First-principles data

α-cristobalite SiO2(101) surface with 2.4 OSi(CH3)3 and 2.4 OH groups per nm², F atom (in C5H5F3O2; bonded to C; one of 3 alike) of reacted trifluoroacetylacetone (enol) (turned into C6H8F3O2 (with CH3 from the slab, on Si)), coverage 0.61 per nm² by r2SCAN+rVV10 (remark: one of several forms of this termination; other products may be lower) → bonded F–C distance 1.35 Å, z coordinate relative to the highest non-hydrogen atom of the slab without adsorbate 1.6 Å